DFT results

Within PBE0-1/3, TiTeSe4O12 (P-1, #2) is found to have a computed energy band gap of 4.41 eV. SrScAs(100) (P4/nmm, #129) (19.1 Å film) was studied in MS-B86bl, where its computed energy band gap equals 0.00 eV. Sc2MoO6 (P42/mnm, #136) was studied in HSE06 hybrid DFT, where its computed energy band gap equals 3.16 eV. Within BEEF-vdW, BeZn2SeTe2(11-20) (P3m1, #156) (6.1 Å film) is found to have a computed energy band gap of 1.91 eV. Within Hartree-Fock, Ca3MgS4 (Cmmm, #65) is found to have a computed energy band gap of 10.08 eV. Mg4Hg6Te3S5Se2 (C2, #5) was studied in DFT (PBEsol), where its computed energy band gap equals 0.27 eV. MgTi (P4/nmm, #129) was studied in PBEsol+DMFT, where its computed energy band gap equals 0.00 eV. Sr4Ir2CdIn3 (Cm, #8) was studied in HSE12s, where its computed energy band gap equals 0.00 eV. Within r2SCAN meta-GGA, Hf2Ni2GaBi(010) (I-42d, #122) (8.5 Å film) (remark: doubtful: the gap is so narrow that the bands may be crossed or inverted) is found to have a computed energy band gap of 0.04 eV. Within HSE06 hybrid DFT, a thin (110)-oriented layer of Y4RuCu3 (about 7 Å thick, with Zn for the outermost Cu) is found to have a computed energy band gap of 0.00 eV. Within HISS+SOC, Pb3Sn2S4Se(100) (I4mm, #107) (4.2 Å film) is found to have a computed energy band gap of 2.04 eV. Hf2TiGe2 (P4/mbm, #127) was studied in DFT-LDA, where its computed energy band gap equals 0.00 eV. Within HSE06 hybrid DFT, BaYCo4P4(101) (P4/mmm, #123) (14.1 Å film) is found to have a computed energy band gap of 0.00 eV. Within HSE12, the (010) surface of Y2Zr2O7 (C2/m) (14.1 Å film) is found to have a computed energy band gap of 5.55 eV. Within HSE06 hybrid DFT, trigonal Na3InCl6 is found to have a computed energy band gap of 5.36 eV. Co3Pd (P63/mmc) was studied in HISS, where its computed energy band gap equals 0.00 eV. Within HSE06 hybrid DFT, CaSr3Ni (Fmm2, #42) is found to have a computed energy band gap of 0.00 eV. Hf2Ta3(001) (C2/m, #12) (11.6 Å film) was studied in DFT (PBEsol), where its computed energy band gap equals 0.00 eV. Within HSE06 hybrid DFT, ZrV2N4 (Cmcm, #63) is found to have a computed energy band gap of 0.00 eV. Within HSE06 hybrid DFT, KHgTlTe (F-43m) is found to have a computed energy band gap of 1.73 eV. Within vdW-DF3-opt1, RuIrCuAl(110) (P4mm, #99) (10.1 Å film) is found to have a computed energy band gap of 0.00 eV. A free-standing 2D crystal of HfZrS2Te2 (Cm, #8) (2 layers) was studied in r2SCAN+D3(BJ) (remark: doubtful: the gap is so narrow that the bands may be crossed or inverted), where its computed energy band gap equals 0.12 eV. Pb2HgSnTe4 (P2/m) was studied in HSE06 hybrid DFT (remark: doubtful: the cells may differ in a second way, such as a distortion that only some of them made, so their differences needn't come from the stated change), where its computed energy band gap equals 0.00 eV. Within HSE12, low-cristobalite BeF2(001) (5.0 Å film) is found to have a computed energy band gap of 9.83 eV.